When the reaction [C6H6N]* + Si2Cl6 → Cl* + [C6H6N]Si(SiCl3)Cl2 at a full inhibitor layer of aniline (bound by aniline → C6H6N* + ½ H2; 5.4 per nm²) on bare (111) face of copper (supercell area of 1.48 nm²) is calculated with r2SCAN+rVV10 (remark: a surface atom is drawn up, over an unknown barrier; an inhibitor lifts off the surface, over an unknown barrier; an unconfirmed saddle), the TS bond length of the reacting Si–N pair is 2.90 Å, the TS bond length of the reacting Si–Cl pair is 2.07 Å, the TS bond length of the reacting Cl–Cu pair is 2.67 Å and the TS bond length of the reacting N–Cu pair is 1.87 Å.